Calculated properties

r²SCAN run on Ce2MgNi2 in P4/mbm finished: formation energy = -0.25 eV/atom
r2SCAN+rVV10 run on CsPI3 in P21/c finished: volume = 42.1 Å³/atom
r2SCAN+rVV10 run on InSb3Te6 in P2_1/m finished: bulk modulus = 25 GPa
r²SCAN run on Cu3Ag2 in P4/m finished: bulk modulus = 131 GPa
r²SCAN run on KNaBi2Ti4O12 in R3, (01-12) face finished: surface energy = 0.87 J/m2
r²SCAN run on Ca2GaSn in Amm2 finished: density = 3.93 g/cm³, energy above competing phases = 17 meV/atom, cohesive energy = 3.25 eV/atom, states at Fermi level = 0.27 per eV per atom
r2SCAN+rVV10 run on Cu2Ga2Te3Se in C2 finished: calculated band gap = 0.69 eV
r²SCAN run on TiNb5C6 in C2/m, (10-1) face finished: work function = 3.61 eV
r2SCANh run on Ge11CN16 in Pm finished: net magnetic moment = 0.00 μB/atom
r²SCAN run on K2ZnSiO4 in Pca2_1, (100) face finished: surface energy = 0.78 J/m2
HSEsol run on ordered In0.2Al0.8Sb in Imm2 finished: calculated least direct gap = 1.60 eV, density = 4.65 g/cm³, energy above competing phases = 3 meV/atom
r2SCAN+rVV10 run on Cu4CdZnSn2S8 in P-42m finished: bulk modulus = 78 GPa
HSE06 run on Sn2GeSi in I-42d finished: calculated band gap = 0.59 eV
r²SCAN run on GdIn in P4/mmm finished: largest atomic moment = 7.42 μB, magnetisation = 0.00 T, size of the spin polarisation at Fermi level = 0.00 %, lead of parallel spins over the best other order = -26 meV per magnetic atom
r²SCAN run on Sc3Ni2Al4 in Cmcm, (110) face finished: work function = 3.90 eV
the study of doping limits (r2SCAN, against HSE06's band edges) run on Cu2ZnSiTeS3 in Cm finished: p-type doping limit above the valence-band top = 0.05 eV, n-type doping limit below the conduction-band bottom = 1.20 eV